Calculated properties

| Formula | System | Theory | Remark | Result |
|---|---|---|---|---|
| free-standing Hf0.5Zr0.5O2 slab (parent phase: monoclinic P21/c, orientation: (010), cation layers: 6) | Hf and Zr in alternate planes, 2×1 cell, bare | r²SCAN+rVV10 | the same calculation in HSE06 missed its lab check; the k-mesh can miss a band edge | depth of the bulk valence band maximum below the average of the two surface vacuum levels 8.17 eV |
| vacuum-separated ZrO2 (101) slab containing 8 cation planes and constructed from the non-centrosymmetric orthorhombic structure (space group Pca2_1) | polar axis c, in-plane lattice relaxed, with areas as cut, bare, faces named by its polarization as cut | HSE06 on r²SCAN+rVV10 geometries | not checked against measurements; the film left that phase as it relaxed, and what it became depends on the search; the k-mesh can miss a band edge | ionisation energy of the positively polarised face 6.16 eV; ionization energy (IE) at the face with negative polarization charge 7.32 eV; EA of the positively polarized surface 2.01 eV; depth of the conduction band minimum below the vacuum level of the negative polar face 3.17 eV; computed bandgap energy (counting any surface states) 4.2 eV |
| free-standing HfO2 slab (parent phase: monoclinic P21/c, orientation: (100), cation layers: 4) | bare | HSE06 on r²SCAN+rVV10 geometries | this method missed its lab check; the k-mesh can miss a band edge | depth of the bulk valence band maximum below the average of the two surface vacuum levels 8.68 eV |